Calculations on a top Sc atom (originally bonded to 5 F) carrying 1 C2H5 (the surface has 1 F fewer) on fivefold site on the (100) surface of ScF₃ (1.62 nm² supercell) with r²SCAN+rVV10 yield a Bader atomic charge of Sc of 2.17 e, a total Bader charge on the ligands of -0.55 e, a Δz of the Sc atom (positive outward) of 0.18 Å, a shortest bond length between the Sc atom and the surface of 2.04 Å and a number of bonds still linking the Sc atom to the surface of 5.